HSE12 predicts that InAl3BAs5 [R3m] has a calculated band gap of 0.49 eV.

HSE06 gives full-Heusler SnNi2Ti a calculated band gap of 0.00 eV. Measurements on it find a band gap of 0 eV (Heusler, a metal, no gap).